S on Si's site near the interface of SiO2 on Si0.75Ge0.25(001) strained to Si, 3.9 Å into the Si0.75Ge0.25 from interface 1 by DFT-r2SCAN (remark: one site in one model; the same calculation in HSE06 missed its lab check) => ε(+1/0) − E_VBM, Si0.75Ge0.25 0.32 eV